Calculated properties

Crystal & Space group & System & Functional & Formation enthalpy [eV] \\
\hline
tetragonal Bi2HfPd9 & P4/mmm, no. 123 & neutral Bi_{Pd} defect (site 1 of 4), 24-atom host supercell, chemical potentials taken from the elemental phases & r²SCAN & 3.2 \\